Calculations on the copper indium gallium oxide CuInGa4O8 (F-43m) with DFT (LDA) yield a density of states within about 0.4 eV of the Fermi level of 0.417 states/eV per atom, a spin polarisation near the Fermi level of -25.47 % and a largest spin moment on one atom of 0.112 μB. Calculations on Sr2Pt2GaAl intermetallic (C2/c) with hybrid DFT (HSE06) yield a density of states within about 0.4 eV of the Fermi level of 0.477 states/eV per atom. Calculations on Cl at the Se position (site 2 of 6) in hafnium zirconium tantalum selenide HfZrTaSe6 (P3m1) (site fraction 1/24) with rVV10 yield a density of states within about 0.4 eV of the Fermi level of 0.368 states/eV per atom. Calculations on Ca3Pt4Zn7 intermetallic (P-1) with vdW-DF2 yield a density of states within about 0.4 eV of the Fermi level of 0.380 states/eV per atom.